Calculated properties

We ran r²SCAN on ScCo<sub>2</sub>Ga (space group #225) and found that its E<sub>form</sub> is -0.35 eV/atom.